DFT results

B3LYP-D4/C-PCM with no outer waters run on aqueous [Hf(C2H5O7P2)(OH)(H2O)3], pentagonal bipyramidal, singlet, ligand bound by 3 phosphoryl O, protonated at alcohol O and phosphoryl O; ligand, in any protonation state: 1-hydroxyethane-1,1-diphosphonate finished: shortest bond length from Hf to the ligand's phosphoryl O = 2.160 Å, longest bond length from Hf to the ligand's phosphoryl O = 2.188 Å, d(Hf–OH) = 1.942 Å, r_min(Hf–O_water) = 2.256 Å, longest Hf–O(aqua) distance = 2.283 Å